1. α-cristobalite SiO2(101) surface with 4.9 single silanol groups per nm², band of the rock of CH3 bonded to Si (the highest in wavenumber of 3 such; 3 modes per cell) at the reacting site before the step O-SiMe3* + HfCl4 → O-HfCl3* + SiMe3Cl (earlier: SiMe3(NMe2) binds at O-H and loses NMe2 as HNMe2), 1.6 nm² cell: r2SCAN+rVV10 (remark: not checked against measurements) infrared band strength per cell for out-of-plane polarisation 25 km/mol
2. Si(110) with adsorbed H covering the rest of the surface, band of the scissor of SiH2 bonded to C and Si (one mode per cell) at the reacting site before the step SiH2CH3* → SiH* + CH4(g) (at two bonded surface atoms (Si-SiH2CH3 and Si-H)), 1.3 nm² cell: r2SCAN+rVV10 (remark: not checked against measurements) infrared band strength per cell for out-of-plane polarisation 0.1 km/mol